DFT results

crystal  symmetry  functional  remark  energy of mixing from Sc2Se2Te and Al2Se2Te in the Immm structure [meV/atom]
ScAlSe2Te  Imm2, #44  DFT (r2SCAN)  -  33.28
Sc3AlSe4Te2  C2, #5  rVV10  doubtful: it includes the strain energy of another functional's geometry  22.40